DFT results

Calculations on P6₃/mmc Dy(101̄0) on Cmcm InVO₄(011) with r2SCAN+rVV10 yield a minimum atom–atom distance between film and substrate of 2.16 Å and a dipole potential step across the interface of -1.36 eV.
With r2SCAN+rVV10, we obtain for Pm3̄m SmRh(110) on R3̄m RbDyO₂(101̄4) a minimum atom–atom distance between film and substrate of 2.34 Å and a dipole potential step across the interface of 2.72 eV.